Computed values

r²SCAN on HSE06 geometries predicts that Cl_O–Zr_Al in α-aluminum oxide (space group R-3c, rhombohedral) (charge +1, spin 1/2, about C1 symmetry, nucleus: Al with 5 O at 1.77 to 2.03 Å and 1 Cl at 2.13 Å, 4.09 Å from the atom with the most spin) (remark: the sign means little, as η is near 1) has a ²⁷Al quadrupolar coupling constant of -5.63 MHz.
HSE gives Ca on Al's site next to Hf on Al's site in wurtzite AlN (space group P63mc) (charge +1, spin 1/2, about C1 symmetry, nucleus: Al with 4 N at 1.85 to 1.90 Å, 1.9 Å from the atom with the most spin, the higher in isotropic coupling's size of 2 such) a ²⁷Al quadrupolar coupling constant of 6.57 MHz, an asymmetry parameter of the electric-field-gradient (EFG) tensor of 0.77, a site spin magnetisation (Voronoi-cell integration) of -0.005 electrons, a site-projected net spin of s character (PAW sphere) of -0.003 electrons, a local p-channel spin population (PAW-sphere projection) of -0.006 electrons and an atomic d spin population ρ_d (PAW sphere) of 0.003 electrons.